Q: What does WC give for MgGeF6 (magnesium hexafluorogermanate) [Fm-3m]?
A: The computed bandgap is 5.84 eV.

Q: What does HSE06 give for Ba4Tl3InAs4 [Cm]?
A: The computed bandgap is 1.14 eV.